Simulation summary

## ScHf₅ [P-62m, No. 189]
r²SCAN+SOC results
electronic density of states near the Fermi level (within about 0.4 eV): 0.765 states/eV per atom

## Zr₂Si₂TeSe [P4mm, No. 99]
SCAN results
electronic density of states near the Fermi level (within about 0.4 eV): 0.183 states/eV per atom

## WSi₅C₆ [P3m1, No. 156]
AM05 results
electronic density of states near the Fermi level (within about 0.4 eV): 0.183 states/eV per atom

## PdCu [R-3m, No. 166]
AM05 results
electronic density of states near the Fermi level (within about 0.4 eV): 1.129 states/eV per atom

## Ta₃Se [Pm-3n, No. 223]
LDA results
electronic density of states near the Fermi level (within about 0.4 eV): 0.511 states/eV per atom

## La2PSb [R-3m]
HISS results
electronic density of states near the Fermi level (within about 0.4 eV): 0.079 states/eV per atom

## CoNi7 [Cmmm]
r2SCAN results
electronic density of states near the Fermi level (within about 0.4 eV): 1.171 states/eV per atom

## Sn₂ReMoS₈ [P3m1, No. 156]
r²SCAN+rVV10 results
electronic density of states near the Fermi level (within about 0.4 eV): 0.197 states/eV per atom

## HgAu₅Cu₂ [I4/mmm, No. 139]
r²SCAN+SOC results
electronic density of states near the Fermi level (within about 0.4 eV): 0.290 states/eV per atom

## Pt₅Se₆Te₄ [P3m1, No. 156]
r2SCAN results
electronic density of states near the Fermi level (within about 0.4 eV): 0.310 states/eV per atom

## TiMoGeC₃ [P3m1, No. 156], -1.6% (0001) biaxial strain
r2SCAN results
electronic density of states near the Fermi level (within about 0.4 eV): 0.183 states/eV per atom
strain-induced change in total energy: 7.480 meV/atom
⟨σ_∥⟩ (tension positive): -5.768 GPa

## La2W4SiGe3C2 [I4mm], +1.6% uniaxial strain along [110]
HSE06 results
electronic density of states near the Fermi level (within about 0.4 eV): 0.299 states/eV per atom
strain-induced change in total energy: 5.191 meV/atom
uniaxial stress (tension positive): 6.109 GPa

## Sc₂PdAu₃ [P4mm, No. 99]
LDA results
electronic density of states near the Fermi level (within about 0.4 eV): 0.446 states/eV per atom

## SnPb3 [P-4m2]
revTPSS results
electronic density of states near the Fermi level (within about 0.4 eV): 0.255 states/eV per atom
ΔH_mix from the Fd-3m end members Sn and Pb: 24.25 meV/atom

## MgZr₂In [Fmmm, No. 69]
r2SCAN results
electronic density of states near the Fermi level (within about 0.4 eV): 0.842 states/eV per atom
largest normal-mode wavenumber at the simulation cell's Brillouin-zone center: 277.5 cm^-1

## MnCo₃Se₄ [P-43m, No. 215]
v2-sregTM results
remark: doubtful: the run may have ended in a false, metastable or unconverged electronic or spin state
electronic density of states near the Fermi level (within about 0.4 eV): 0.993 states/eV per atom
spin polarisation near the Fermi level: -9.20 %
maximum site-projected spin moment: 3.274 μB

## Nb₇MoC₄ [P3m1, No. 156]
r2SCAN results
electronic density of states near the Fermi level (within about 0.4 eV): 0.419 states/eV per atom
largest normal-mode wavenumber at the simulation cell's Brillouin-zone center: 641.6 cm^-1
ΔH_mix relative to Mo₂C (P-3m1) and Nb₂C (P-3m1): -6.672 meV/atom

## WRu₃Al₂ [P4/mmm, No. 123]
SCAN+rVV10 results
electronic density of states near the Fermi level (within about 0.4 eV): 0.476 states/eV per atom

## Sb₅AlN₃P₃ [P3m1, No. 156], at the lattice parameters of In₅AlN₃P₃
HSE06 results
electronic density of states near the Fermi level (within about 0.4 eV): 0.284 states/eV per atom

## Hf₅TiS₆ [P-62m, No. 189], -1% (0001) biaxial strain
r²SCAN-L results
electronic density of states near the Fermi level (within about 0.4 eV): 0.144 states/eV per atom
strain-induced change in total energy: 3.232 meV/atom
⟨σ_∥⟩ (tension positive): -2.751 GPa

## Co2NiCu3Sn6 [R-3]
r²SCAN+SOC results
electronic density of states near the Fermi level (within about 0.4 eV): 0.532 states/eV per atom

## SnSi₄C [Cm, No. 8]
r²SCAN-L results
electronic density of states near the Fermi level (within about 0.4 eV): 0.192 states/eV per atom

## Hf₆TaNbAl₄ [C2/m, No. 12]
r2SCAN results
electronic density of states near the Fermi level (within about 0.4 eV): 0.745 states/eV per atom
largest normal-mode wavenumber at the simulation cell's Brillouin-zone center: 317.8 cm^-1
ΔH_mix relative to Hf₃NbAl₂ (P-3m1) and Hf₃TaAl₂ (P-3m1): -0.124 meV/atom

## ZnHg₅Te₆ [I222, No. 23]
HSE06 results
electronic density of states near the Fermi level (within about 0.4 eV): 0.040 states/eV per atom